Simulation summary

With DFT (PBEsol), we obtain for MgZn₅S₂Se₂Te₂ (space group No. 5) a polycrystalline longitudinal elastic wave velocity v_l of 4.381 km/s, an aggregate shear-wave velocity V_S of 2.281 km/s and a Debye temperature from elastic wave velocities of 265.0 K.

Calculations on ordered In₀.₅Ga₀.₁₂₅Al₀.₃₇₅Sb (space group No. 119) with TASK yield a calculated band gap of 0.88 eV.

With HLE16, we obtain for CuAgTe₄O₁₀ (space group No. 2) a magnetic moment per atom of 0.00 μB/atom.

With hybrid DFT (HSE06), we obtain for CuPt-ordered Ga₀.₅Al₀.₅As (ε_biax = -1.5% in the (0001) plane) a calculated band gap of 1.86 eV.